With transition-state theory on r2SCAN+rVV10, we obtain for the reaction C4H9S* + H2O → BuSH + OH* at a full inhibitor layer of butanethiol (bound by BuSH + OH* → C4H9S* + H2O; 3.0 per nm²) on m-ZrO$_2$($\bar{1}$11) hydroxylated with 4.5 bridging OH nm⁻² (1.33 nm² surface unit cell, gas-phase pressure of 10 Pa) (remark: this method missed its lab check on layers' densities and losses; the loss may only thin the layer) a log10 of the net rate per site in s⁻¹ at 150 °C, ignoring competing reactions of 0.9, a log10 of the net rate per site in s⁻¹ at 250 °C, ignoring competing reactions of 1.9, a log10 of the net rate per site in s⁻¹ at 350 °C, ignoring competing reactions of 2.6 and a log10 of the net rate per site in s⁻¹ at 450 °C, ignoring competing reactions of 2.9.

Calculations on a Si atom (bonded to 1 H at 1.49 Å, 1 O at 1.64 Å and 2 Si at 2.32 to 2.47 Å; bonded to the added H; 1.5 Å into the Si from the interface) at interstitial H (charge 0; spin moment 1 μB; 1.9 Å into the Si from the interface) in a stack of model 2 of the SiO$_2$/Si(001) interface with PBEsol ΔSCF on HSE06 geometries (remark: atoms' shifts narrowly missed their lab check; one small model of the interface; the mean of any spin-split line; the frozen core made Si's shifts 12% too large in test molecules) yield a change in the same atom's Si 2p binding energy on introducing the defect of -0.22 eV.

Calculations on substitutional Si on the Y site in Al$_3$YN$_4$ (Cm) (ordered phase of the alloy) with DD-RSH-CAM (remark: this method missed its lab check) yield a most positive stable charge of 1 e and a lower limit of the stable charge states of 0.00 e.

Calculations on a N–H defect pair (N$_\text{i}$–H$_\text{i}$) in monoclinic HfO$_2$ (charge -1, spin 1/2, about C1 symmetry, nucleus: Hf with 7 O at 2.05 to 2.36 Å and 1 N at 2.32 Å, 2.32 Å from the atom with the most spin) with DD-PBE0 on HSE06 geometries (remark: this charge is never the stable one) yield a local spin population from Voronoi analysis of 0.029 electrons.

With r2SCAN with semicore states, we obtain for the 48 In atoms in amorphous In-Ga oxide (In:Ga = 2:1) (defect-free, quenched sample 2) (remark: such values missed their lab check, which had only other elements; a learned potential made the glass) an average magnitude of the ¹¹⁵In quadrupole coupling constant C_Q over all In atoms of 224 MHz, a mean absolute ¹¹⁵In quadrupolar coupling constant C_Q over the 3 sites coordinated by 4 O atoms of 232 MHz, a mean absolute ¹¹⁵In quadrupolar coupling constant C_Q over the 11 sites coordinated by 5 O atoms of 252 MHz, a mean absolute ¹¹⁵In quadrupolar coupling constant C_Q over the 30 sites coordinated by 6 O atoms of 211 MHz and a mean absolute ¹¹⁵In quadrupolar coupling constant C_Q over the 4 sites coordinated by 7 O atoms of 238 MHz.

With r2SCAN + T-matrix and Boltzmann transport, we obtain for substitutional Y on the C site in 4H-SiC (4H, C(k) site, q = +2, 1 unpaired electron, off-center Y, phonon-carrier scattering neglected, defect concentration 1×10²⁰ cm⁻³, T = 300 K, RTA) (remark: this method missed its lab check on dopants that give free carriers; the defect's scattering is probably a little low; leaves out scattering by the defect's spin or reorientation) a ν at 50% cumulative κ$_L$ of 2.1 THz and a phonon mean-free-path threshold below which 50% of heat conduction occurs of 2300 nm.

Calculations on the reaction cyclo[CH2CH2CHCHCH]* → CpH* + H* on Al-terminated γ-TiAl(110) with r2SCAN+rVV10//rev-vdW-DF2 (remark: the same calculation in rev-vdW-DF2 missed its lab check; the slab's lower magnetic state isn't used) yield a forward activation barrier from the adsorbed reactant of 0.90 eV.

Calculations on an Mo(110) substrate with a pseudomorphic Ti coating (film thickness 1 ML) with r2SCAN+rVV10 yield a work function, φ of 4.12 eV, a minimum first-layer–substrate Mo distance of 2.67 Å, a Bader atomic charge averaged over the first layer of 0.44 e, a top-layer spin magnetic moment per atom (Hirshfeld, absolute value) of 1.13 Bohr magnetons and a d-band centre of the outermost atomic layer, referenced to the Fermi energy of 1.38 eV.

With ωB97M-V//PBE0-D3(BJ), we obtain for the gas-phase reaction SiHMe(OEt)2 + NH3 → SiMe(NH2)(OEt)2 + H2 (remark: not checked against measurements; the barrier from the reactants' complex may be much higher) a Δ‡H (one step, 298 K, from separated reactants) of 145.8 kJ mol⁻¹, a Δ‡G (one step, 298 K, 1 bar, from separated reactants) of 195 kJ mol⁻¹, a Δ‡G (one step, 500 K, 1 bar, from separated reactants) of 228 kJ mol⁻¹ and a Δ‡G (one step, 700 K, 1 bar, from separated reactants) of 261 kJ mol⁻¹.

Calculations on V_Zr-V_Si divacancy in ZrSi$_2$ (Cmcm) with RPBE (remark: not checked against measurements) yield a pairing energy for Si vacancy and Zr vacancy (positive if bound) of -0.22 eV.

With r2SCAN meta-GGA, we obtain for vacancy-assisted Cu migration in Ti (P6$_3$/mmc) (substituting for Ti, as a complex with a vacant Ti site) a magnetic moment of Cu in the lowest-energy state of 0.01 Bohr magnetons, a relaxation volume Ω$_{rel}$ of the lowest-energy state of -12.0 Å³ and a shortest Cu-Ti distance in the lowest-energy state of 2.80 Å.

With PBEsol ΔSCF on r2SCAN+rVV10 geometries, we obtain for an F atom (bonded to Si of the surface) of reacted hexafluorobutadiene (split into C4F5 (on Si) and F (on Si)) on Si(100)-(2×1), with one OH and one H on each dimer, and every OH on the same side of the row (coverage 0.85 per nm²) (remark: its lab check passed, but had no case like this; other products may be lower) a F 1s core ionization energy (relative to the vacuum level of the surface with no adsorbate, calibrated using one experimental peak) of 690.08 eV.

Calculations on an O atom (bonded to 2 In and 1 Ga; 2.85 Å from the defect) at an O vacancy holding one H (charge +1; as H on metal; the missing O was bonded to 2 In and 1 Ga; nearest metals Ga at 1.8 Å, In at 2.3 Å, In at 2.4 Å, Ga at 3.3 Å and In at 3.4 Å) in a-InGaZnO$_4$ at a low density of 5.24 g/cm³ with r2SCAN meta-GGA (remark: not checked against measurements; a learned potential made the glass; without the cell's charged background, about 0.2 eV higher per unit of positive charge; with the core hole its sign may differ) yield an initial-state O 1s binding energy relative to the average for oxygen in the defect-free film of 0.16 eV and a defect-induced initial-state shift in the O 1s binding energy of the same atom of 0.57 eV.

Calculations on the reaction [C2H3O2]* + Mo(C6H6)2 → [C2H3O2]Mo(C6H6)* + C6H6 at a full inhibitor layer of acetic acid (bound by AcOH + NH2* → C2H3O2* + NH3; 4.3 per nm²), less one molecule per cell, on a-Si$_3$N$_4$ with 4.3 NH$_2$/nm² and 4.3 NH/nm² (in-plane cell area 1.16 nm²) with optB88-vdW//r2SCAN+rVV10 (remark: not checked against measurements; a structure isn't fully relaxed; from a constrained structure, not a true saddle; its edge-sharing tetrahedra may be unusually reactive; one patch of a glass that a learned potential made; the slab has a lower form; the true top may be higher) yield a ΔE‡ relative to the separated reactants of -0.30 eV.

Calculations on an F atom (bonded to Hf) of intact adsorbed HfF4 on hydroxylated α-Al$_2$O$_3$(0001) (15.3 bridging OH/nm²) (surface coverage 0.73 nm⁻²) with HSE06 ΔSCF on r2SCAN+rVV10 geometries (remark: its lab check passed, but had no case like this) yield a F 1s core ionization energy (relative to the vacuum level of the surface with no adsorbate, calibrated using one experimental peak) of 687.42 eV.

Calculations on an O vacancy holding one H in amorphous Ga-Zn oxide (Ga:Zn = 1:2) (mean over 7 sites with 1 Ga + 3 Zn around the site) with HSE06 hybrid DFT (remark: a learned potential made the glass; not checked against measurements; the RPA puts such levels lower in energy; some of its traps are shallow in r2SCAN, and may ionise in a larger cell) yield an E$_c$ − ε(1+/1-) of -0.30 eV and a CTL (+1/-1) depth from the CBM, including any downhill hop at each charge of -0.34 eV.

Calculations on *MoO$_2$I$_2$ → *MoOI$_2$ + *O on t-MoSi$_2$(112) (tetragonal phase, Si-terminated) with harmonic transition-state theory on rev-vdW-DF2 (remark: this method missed its lab check on barriers; the surface itself rearranges) yield a base-10 logarithm of the forward reaction rate constant in s⁻¹ at 200 °C of 10.1, a base-10 logarithm of the forward reaction rate constant in s⁻¹ at 300 °C of 10.5, a base-10 logarithm of the forward reaction rate constant in s⁻¹ at 400 °C of 10.8, a common logarithm of the rate constant of the back reaction in s⁻¹ per site, at 300 °C and unit coverages of 4.7 and a log10 of the reactive sticking probability at 300 °C of 0.0.

With r2SCAN meta-GGA, we obtain for a free-standing (100) slab, 0.95 nm thick, of Rh (Fm$\bar{3}$m) (5 ML thick) a g(E$_F$), electronic density of states per atom at the Fermi level of 1.30 states/(eV atom).

With transition-state theory on PBE0-D3(BJ), we obtain for the gas-phase reaction SeH(OSiMe3) → Se + SiMe3(OH) (remark: not checked against measurements; the products need a change of spin) a lg(k∞/s⁻¹) at T = 200 °C of -5.7, a lg(k∞/s⁻¹) at T = 300 °C of -2.4 and a lg(k∞/s⁻¹) at T = 400 °C of -0.1.

With r2SCAN meta-GGA, we obtain for substitutional Na on the Ga site in wurtzite GaN (remark: the spin is unsure) a number of singly occupied orbitals in the +1 charge state of 3, a number of singly occupied orbitals in the 0 charge state of 2, a number of singly occupied orbitals in the -1 charge state of 1 and a number of singly occupied orbitals in the -2 charge state of 0.0.

Calculations on substitutional Sb on the Mg site in B1 MgO (net charge +3 e) with DFT (PBEsol) yield a Sb–O distance to the 6 nearest O neighbors of 2.00 Å and a Sb–O bond-stretching force constant (6 nearest O neighbours) of 11.1 eV/Å².

With a collision-limit estimate on ωB97M(2)//PBE0-D3(BJ), we obtain for the gas-phase reaction Ti(C5Me5)(OEt)3 → Ti(C5Me5)(OEt)2 + OEt (remark: not checked against measurements) a log10 of the upper limit to the high-pressure-limit rate constant (s⁻¹) at 200 °C of -20.6, a log10 of the upper limit to the high-pressure-limit rate constant (s⁻¹) at 300 °C of -13.4 and a log10 of the upper limit to the high-pressure-limit rate constant (s⁻¹) at 400 °C of -8.3.

With a collision-limit estimate on PBE0-D3(BJ) with Lindemann falloff, we obtain for the gas-phase reaction CHF3 → CHF2 + F (remark: not checked against measurements) a log10 of the upper limit to the rate constant in s⁻¹ at 300 °C in 100 Pa of N$_2$ of -31.7.

Calculations on the formation of trigonal bipyramidal [Mg(OH)$_2$(H$_2$O)$_3$] (singlet) from distorted octahedral [Mg(OH)$_2$(H$_2$O)$_4$] (singlet) in water (atom balance closed with H2O(liq)) with PBE0-D3(BJ)/SMD//B3LYP-D4 with no outer waters (remark: not checked against measurements) yield a ΔG°(25 °C) of -13.5 kJ mol⁻¹.

Calculations on AlN in the flat-layer P6_3/mmc-type hexagonal structure (planarity imposed), with Zn on 16.7% and Hf on 16.7% of cation sites (no applied stress, one SQS realization with cell contents Al$_{32}$Zn$_8$Hf$_8$N$_{48}$) with r2SCAN+rVV10 yield a V/N$_{cation}$ of 21.52 Å³ and a ratio of the c to the a lattice parameter of 1.280.

Calculations on the RuCl(CO)$_3$* → Ru(CO)$_3$* + Cl* step on ruthenium/silicon-terminated CsCl-type RuSi(110) with harmonic transition-state theory on optB88-vdW//rev-vdW-DF2 (remark: the same calculation in rev-vdW-DF2 missed its lab check on barriers) yield a base-10 logarithm of the forward reaction rate constant in s⁻¹ at 200 °C of 7.3, a base-10 logarithm of the forward reaction rate constant in s⁻¹ at 300 °C of 8.4, a base-10 logarithm of the forward reaction rate constant in s⁻¹ at 400 °C of 9.2 and a common logarithm of the rate constant of the back reaction in s⁻¹ per site, at 300 °C and unit coverages of 8.3.

With PBEsol on HSE06 geometries, we obtain for C on Si's site next to interstitial Cu in α-quartz SiO2 (P3221) (charge +2, spin 1/2, about C1 symmetry, nucleus: Cu with 3 O at 1.80 to 2.14 Å and 1 Si at 2.61 Å, part of the defect and with the most spin) (remark: transition-metal guests' couplings missed their lab check; the orbital term is left out, and may be large) a ⁶³Cu anisotropic hyperfine constant b (A∥ = a + 2b) of 196 MHz.

Calculations on the reaction of MoOF$_4$ with HCl to form MoOClF$_3$ and HF in the gas phase with ωB97X-D3(BJ) yield a reaction entropy change ΔS at 298 K and a pressure of 1 bar of 9.3 J/(mol K) and a zero-point energy difference (products minus reactants) of 4.0 kJ mol⁻¹.

Calculations on an In atom (bonded to 6 O; 3.74 Å from the defect) at interstitial H (charge -1; as a hydroxyl; nearest metals Zn at 2.4 Å, Zn at 2.5 Å, In at 2.7 Å, In at 2.7 Å and In at 3.5 Å) in a-InZnO (In:Zn = 5:1) with HSE06 on r2SCAN geometries (remark: such values missed their lab check, which had only other elements; a learned potential made the glass; it may ionize in a larger cell; metals trap two of the electrons, and in HSE06 such forms are almost never as stable as charge +1; includes a lasting rearrangement of the glass) yield a nuclear quadrupole interaction constant C_Q(¹¹⁵In) of 181 MHz.

Calculations on the reaction Al(iPr-amd)Cl2* → AlCl2* + iPr-amd* on Al-terminated θ-CuAl2(001) (iPr-amd: N,N'-diisopropylacetamidinate) with harmonic transition-state theory on rev-vdW-DF2 (remark: this method missed its lab check on barriers) yield a base-10 logarithm of the forward reaction rate constant in s⁻¹ at 200 °C of 3.8, a base-10 logarithm of the forward reaction rate constant in s⁻¹ at 300 °C of 5.6, a base-10 logarithm of the forward reaction rate constant in s⁻¹ at 400 °C of 6.9, a common logarithm of the rate constant of the back reaction in s⁻¹ per site, at 300 °C and unit coverages of 2.5 and a log10 of the reactive sticking probability at 300 °C of -5.1.

With r2SCAN+rVV10, we obtain for a surface Mo atom (bonded to O and 10 Mo, and to N of the adsorbate; 0.9 Å below the adsorbate-free surface's top heavy atom) beside intact adsorbed HfCp(NMe2)3 on O(2×1)/Mo(110) with threefold-hollow adsorption at θ_O = 0.5 (surface coverage 0.89 nm⁻²) (remark: at best metastable, as a reacted form is lower) an interatomic distance between bonded Mo and O atoms of 2.18 Å, a lower end of the Mo–Mo bond-length range of 2.56 Å, a Mo-Mo bond length (max) of 3.28 Å and a Mo–N bond length to the adsorbate of 2.32 Å.

Calculations on the perovskite modification of LaScO$_3$ ((001) film, 0% biaxial epitaxial strain, Pnma, a$_{pc}$ ≤ b$_{pc}$) with r2SCAN+rVV10 (remark: this method missed its lab check; r2SCAN+rVV10 missed a lab check of how strain shifts anatase's soft mode) yield a soft-mode frequency along the a axis of 161 cm⁻¹, a soft-mode frequency (E ∥ b) of 142 cm⁻¹, a soft-mode frequency along the c axis of 161 cm⁻¹, a soft-mode dielectric strength normalised to the sum over all polar phonons (E ∥ a) of 0.29, a soft-mode share of the b-axis lattice permittivity of 0.59 and a proportion of the ionic dielectric response along c arising from the soft phonon of 0.29.